aqueous-phase Si–Br bond scission in SiH3-Br by water (aided by HF), 3 further explicit waters, etchant at 1 mol/L, associative path by DLPNO-CCSD(T)/CBS//B3LYP-D4 plus ωB97M-V/SMD solvation (remark: this method missed its lab check; no saddle was found, so a constrained structure stands in for it) => free energy of the Si–O bond-forming transition state TS1 relative to the isolated reactants at 25 °C 31.8 kJ/mol
breaking of the Si-O bond in a cluster model of SiO2, Si(OSiH3)F2-OSiH3, by aqueous H2O2 along a pathway that preserves the latter's O-O bond, 3 further explicit waters, etchant at 1 mol/L, associative path by ωB97M-V/SMD//B3LYP-D4 (remark: this method missed its lab check; in ωB97M-V/SMD it lies below a neighboring minimum, so is no barrier from that side) => G_rel of the Si–O bond-forming, H-transfer transition state TS1 (25 °C, zero at separated reactants) 52.2 kJ/mol